a 5-layer stack of WSe2 in AbA CaC BcB CaC AbA stacking, sites lettered from the bottom, anions in capitals | rev-vdW-DF2 (remark: not checked against measurements) | spacing between the facing atomic planes of layers 1 and 2 (from the bottom) 3.185 Å | spacing between the facing atomic planes of layers 2 and 3 (from the bottom) 3.186 Å | spacing between the facing atomic planes of layers 3 and 4 (from the bottom) 3.186 Å | spacing between the facing atomic planes of layers 4 and 5 (from the bottom) 3.185 Å
van der Waals stack of 3 MoS2 monolayers in an AbA–BaB–AbA arrangement, sites labeled bottom to top, uppercase for anions and lowercase for cations | r2SCAN+rVV10 | spacing between the facing atomic planes of layers 1 and 2 (from the bottom) 3.118 Å | spacing between the facing atomic planes of layers 2 and 3 (from the bottom) 3.118 Å
a 3-layer stack of WS2 in AbA BcB AbA stacking, sites lettered from the bottom, anions in capitals | rev-vdW-DF2 (remark: not checked against measurements) | spacing between the facing atomic planes of layers 1 and 2 (from the bottom) 3.051 Å | spacing between the facing atomic planes of layers 2 and 3 (from the bottom) 3.051 Å